First-principles data

When PtPb3Bi in P42/mnm (r2SCAN structure) is calculated with r2SCAN + spin-orbit coupling + Boltzmann transport with a constant mean free path (remark: the same calculation in r2SCAN missed its lab check; without dispersion, so weakly bound layers or chains may lie too far apart; the mean Hall coefficient's sign depends on the scattering that is assumed), the apparent carrier concentration from the magnitude of the mean Hall coefficient at 295 K is 2.94 ×10²² cm⁻³ and the Hall mobility per nm of mean free path at 295 K is 0.776 cm²/Vs.

When an O atom (bonded to 2 In, 1 Ga and 1 Zn at 1.85 to 2.33 Å) in amorphous multicomponent oxide with In, Ga and Zn cations in a mole ratio of 2:1:1 (defect-free, quenched sample 5) is calculated with HSE06 on r2SCAN geometries (remark: such values missed their lab check; a learned potential made the glass), the nuclear quadrupole coupling constant C_Q of ¹⁷O is -1.91 MHz.

We ran PBEsol ΔSCF on r2SCAN+rVV10 geometries on a Cl atom (in Cl2H2NZr; bonded to Zr; accepting an H bond from N; Cl-Zr 2.52 Å) of the adsorbed product of the step N-ZrCl3* + NH3 → N-ZrCl2(NH2)* + HCl (earlier: ZrCl4 binds at N-H and loses Cl as HCl) on NH2/NH-terminated β-Si3N4(0001) with 6.0 NH2 nm⁻² and 6.0 NH nm⁻² (coverage 0.67 per nm²) (remark: not checked against measurements; the product may have lower forms) and found that its Cl 2p3/2 XPS chemical shift referenced to the Cl atom bonded to Zr in the free ZrCl4 molecule is -4.05 eV.

When a regular Zn-O bond near the interface of amorphous HfO2 on amorphous InGaZnO4 (0.4 Å into the amorphous HfO2 from interface 1, total charge 0, reaction: Zn-O + H2 → Zn-H + H-O) is calculated with RPBE + transition-state theory with a kT/h prefactor (remark: one path at one site in one model; the products have a lower arrangement; not checked against measurements), the decadic logarithm of the ZPVE-corrected rate constant of the reverse reaction in s⁻¹ at 125 °C is 10.5 and the decadic logarithm of the ZPVE-corrected rate constant of the reverse reaction in s⁻¹ at 400 °C is 11.7.

When the reaction N-H* + Ru(dmbd)(CO)3 → N-Ru(CO)3(dmbd·H)* (Ru(dmbd)(CO)3 = tricarbonyl(2,3-dimethylbutadiene)ruthenium) on AlN(0001) with 3/4 ML NH2 and 1/4 ML NH3 on the top-layer Al atoms (1.00 nm² cell) is calculated with HSE06-D3(BJ)//r2SCAN+rVV10 (remark: r2SCAN+rVV10 missed its lab check on barriers; the polar slab has an unscreened field), the activation energy from the adsorbed state is 2.74 eV and the ETS − E(separated reactants) is 2.06 eV.

When Zn substituting for Si at the (110) twin boundary in MnP-type NiSi (one solute atom per 0.68 nm²) is calculated with GGA-PBEsol (remark: not checked against measurements; the fracture surfaces are metastable), the Rice-Wang embrittlement energy per solute atom, signed negative for embrittlers and positive for cohesion enhancers, solute at its lowest-energy site on either fracture surface is 0.00 eV.

When a substitutional carbon impurity at the oxygen site (CO) in baddeleyite-type hafnium oxide (on the O site with 3 Hf neighbours at a mean 2.08 Å, net spin 0 μB at charge +6 and 1 μB at charge +5) is calculated with r²SCAN (remark: it has rearranged away from the named sites; one charge is never the lowest (negative U); an unsure charge correction; such energies were too low in their lab check), the Eem^vert (e⁻ capture, initial q = +6) is 1.13 eV.

When Sb-site Se at the (111) ISF in GaSb (gallium antimonide) in F-43m (charge +1) is calculated with PBEsol on r2SCAN geometries (remark: not checked against measurements), the dopant segregation energy at the site closest to the fault plane, taken from the side of the polar fault with the lower dopant energy, negative values meaning segregation is favored is -0.010 eV.

We ran RPBE on the jump of one solute Zn atom into a neighboring Mo vacancy in Mo in Im-3m (2.73 Å jump with fractional vector 0.5, 0.5, 0.5) (remark: not checked against measurements) and found that its energy barrier Eb is 0.40 eV.

We ran r2SCAN-D4//ωB97X-D3(BJ) on the reaction CpNi(C3H5)(g) + Si2H6(g) → CpNiH(g) + CH2CHCH2SiH2SiH3(g) (remark: not checked against measurements) and found that its ΔHr(T = 298 K) is 140.5 kJ mol⁻¹.

When the gas-phase electron-impact dissociative ionization ZrCl2(OH) + e⁻ → OH⁺ + ZrCl2 + 2e⁻ is calculated with CCSD(T)//ωB97X-D3(BJ) (remark: not checked against measurements), the thermodynamic energy threshold E_thr at 0 K is 18.70 eV.

We ran RPBE//r2SCAN+rVV10 on the reaction B2H6(g) → BH3* + BH3(g) (dissociative adsorption) at the two atoms of one dimer (bare Ge and bare Ge) on otherwise H-covered Si(001)-2×1, with its top two layers of Ge (2.36 nm² cell) (remark: not checked against measurements) and found that its reactant adsorption energy (negative if bound) is 0.21 eV and its overall reaction energy, from separated reactants to separated products is 1.06 eV.